Computed values

RPBE//rev-vdW-DF2 gives the reaction CCH2CH2CCCHCHC* + O* → CCHCH2CCCHCHC* + OH* on the Ru(0001) surface an activation energy Ea (reference: reactants adsorbed separately) of 1.75 eV.